| compound | symmetry | method | elastic constant C44 [GPa] | Poisson's ratio (Hill average) |
|---|---|---|---|---|
| Na<sub>2</sub>ZnVO<sub>4</sub> | P-6m2 | SevenNet-l3i5 (machine-learned potential) | 30.98 | 0.404 |